Calculated properties

Calculations on a neutral magnesium interstitial (Mg_{i}) in cubic H16Mg7Ti (Fm-3m) (cell size N_atoms = 24) with HSE06 yield a density of states within about 0.4 eV of the Fermi energy of 0.052 states/eV per atom, a net spin magnetic moment per cell of 0.137 Bohr magnetons and a largest single-site spin moment (m_max) of 0.216 Bohr magnetons. With r2SCAN, we obtain for the monoclinic Al4CoCu2 (010) surface (Cm) (6.9 Å thick film) a density of states within about 0.2 eV of the Fermi energy of 0.506 states/eV per atom. With r2SCAN, we obtain for the monoclinic AuPd4Sn (100) surface (C2/m) (16.7 Å thick film) a surface energy of 1.48 J/m^2. Calculations on a neutral vacant calcium site (VCa) (site 1 of 3) in monoclinic Ca5MnSe6 (C2/m) (vs. pure elements, 36 atoms/cell) with SevenNet-0 (machine-learned potential) yield a formation energy E_f of 4.45 eV. Calculations on carbon substituting for germanium (CGe) (site 2 of 2) in orthorhombic Ge2Si5Sn (Pmm2) (1/8 substitution) with HSE06 yield a theoretical largest energy gap near the Fermi level of 0.575 eV and a theoretical E_LUMO − E_HOMO of 0.575 eV. With MACE-MPA-0 (machine-learned potential), we obtain for monoclinic Rb2S2Se2SrZn2 (Cm) an E_f of -1.21 eV atom⁻¹. With PBEsol, we obtain for the rhombohedral Rh4ScZnZr2 (11-20) surface (R-3m) (9.0 Å thick film) a density of states within about 0.2 eV of the Fermi energy of 0.563 states/eV per atom. With BEEF-vdW, we obtain for tantalum substituting for niobium (TaNb) (site 1 of 2) in monoclinic C5Nb6 (1/18 substitution) (remark: doubtful: it includes the strain energy of another functional's geometry) a substitution energy E_sub of -0.06 eV.